Computed values

HSE06 (partly with r²SCAN force constants) + T-matrix and Boltzmann transport gives indium-site vanadium in zinc-blende indium monophosphide (neutral, 2 unpaired electrons, 1e20 defects/cm³) (remark: the same calculation in r2SCAN missed its lab check; leaves out scattering by the defect's spin or reorientation) a lattice thermal conductivity at 300 K (with only the defect's mass change) of 44.7 W/(m K) and a lattice thermal conductivity at 300 K (with only the defect's force-constant change) of 50.9 W/(m K).
HSE06 (partly with r²SCAN force constants) + T-matrix and Boltzmann transport gives Y_{Zn} in ZnInGaO4 (IGZO) (space group R3m) (ordered model, charge +1, no free-carrier scattering, 1e20 defects/cm³) (remark: the same calculation in r2SCAN missed its lab check on dopants that give free carriers; the defect's scattering is probably a little low; the real, disordered material conducts heat much less well) a lattice thermal conductivity at 300 K (perpendicular to c) of 23.3 W/(m K) and a lattice thermal conductivity at 300 K (along c) of 17.1 W/(m K).
PBEsol (partly with r²SCAN force constants) + T-matrix and Boltzmann transport predicts that the carbon monovacancy (V_C) in 3C-carborundum (charge +2, no free-carrier scattering) (remark: the same calculation in r2SCAN missed its lab check on dopants that give free carriers; the defect's scattering is probably a little low; may not be converged in the phonon mesh; from a small supercell, whose images affect the defect strongly; a lower structure may have been missed; this charge state may not be the stable one) has a lattice thermal conductivity at 300 K (1e17 defects/cm³) of 481 W/(m K), a lattice thermal conductivity at 300 K (1e18 defects/cm³) of 465 W/(m K), a lattice thermal conductivity at 300 K (1e19 defects/cm³) of 378 W/(m K), a lattice thermal conductivity at 300 K (1e20 defects/cm³) of 209 W/(m K) and a lattice thermal conductivity at 300 K (1e21 defects/cm³) of 86.3 W/(m K).
r²SCAN + T-matrix and Boltzmann transport gives Si_{In} in cubic indium sesquioxide (S6-symmetric In site, charge +1, no free-carrier scattering, 1e20 defects/cm³) (remark: this method missed its lab check on dopants that give free carriers; the defect's scattering is probably a little low) a lattice thermal conductivity at 300 K (with only the defect's force-constant change) of 12.7 W/(m K).
PBEsol (partly with r²SCAN force constants) + T-matrix and Boltzmann transport predicts that interstitial N in cubic BAs (space group F-43m) (charge +1, no free-carrier scattering) (remark: the same calculation in r2SCAN missed its lab check on dopants that give free carriers; from a small supercell, whose images affect the defect strongly; rough, as an atom is too loosely held to be harmonic; rough, as its distortion may be an artifact of one k-point) has a lattice thermal conductivity at 300 K (1e17 defects/cm³) of 1230 W/(m K), a lattice thermal conductivity at 300 K (1e18 defects/cm³) of 1060 W/(m K), a lattice thermal conductivity at 300 K (1e19 defects/cm³) of 506 W/(m K), a lattice thermal conductivity at 300 K (1e20 defects/cm³) of 134 W/(m K) and a lattice thermal conductivity at 300 K (1e21 defects/cm³) of 40.8 W/(m K).
r²SCAN + T-matrix and Boltzmann transport gives Au_{Ga} in beta-gallia (octahedral Ga site, charge +2, no free-carrier scattering, 1e20 defects/cm³, averaged over directions) (remark: this method missed its lab check on dopants that give free carriers; the defect's scattering is probably a little low) a lattice thermal conductivity at 300 K (with only the defect's force-constant change) of 16.9 W/(m K).
PBEsol (partly with r²SCAN force constants) + T-matrix and Boltzmann transport gives Gd_{Al} in w-aluminium nitride (neutral, 1e20 defects/cm³, averaged over directions) (remark: the same calculation in r2SCAN missed its lab check) a lattice thermal conductivity at 300 K (free paths limited by boundaries to 20 nm) of 27.8 W/(m K), a lattice thermal conductivity at 300 K (free paths limited by boundaries to 100 nm) of 55.2 W/(m K) and a lattice thermal conductivity at 300 K (free paths limited by boundaries to 1000 nm) of 78.8 W/(m K).
PBEsol (partly with r²SCAN force constants) + T-matrix and Boltzmann transport gives Co_{Ga} in hexagonal gallium mononitride (charge -1, 3 unpaired electrons, no free-carrier scattering, 1e20 defects/cm³, averaged over directions) (remark: the same calculation in r2SCAN missed its lab check on dopants that give free carriers; the defect's scattering is probably a little low; leaves out scattering by the defect's spin or reorientation) a lattice thermal conductivity at 300 K (free paths limited by boundaries to 20 nm) of 18.2 W/(m K), a lattice thermal conductivity at 300 K (free paths limited by boundaries to 100 nm) of 45.9 W/(m K) and a lattice thermal conductivity at 300 K (free paths limited by boundaries to 1000 nm) of 99.4 W/(m K).